Computed values

Formula & Case & Method & Remark & XPS chemical shift of Ga 2p3/2 from the substrate component [eV] \\
\hline
bare GaAs(110) surface & surface Ga atom (bonded to 3 As, and to N of the adsorbate; 0.2 Å below the adsorbate-free surface's top heavy atom) beside intact adsorbed ZrCp(NMe2)3, adsorbed at an areal density of 0.74/nm² & HSE06 ΔSCF on r2SCAN+rVV10 geometries & its lab check passed, but had no case like this & -0.18 \\